DFT results

| Crystal | Space group | Method | (1/ρ)(dρ/dT) at 300 K [% per K] | ρ(77 K) [μΩ cm] | 300 K resistivity of a 8 nm line along the most conductive of the three axes [μΩ cm] | 300 K current-weighted mean free path of conduction electrons [nm] | Drude momentum relaxation time at 300 K [fs] | Electronic contribution to the thermal conductivity at 300 K (Wiedemann–Franz law) [W/mK] |
|---|---|---|---|---|---|---|---|---|
| Ni2B | I4/mcm | r2SCAN meta-GGA | 0.42 | 0.76 | 12 | 11 | 23 | 90 |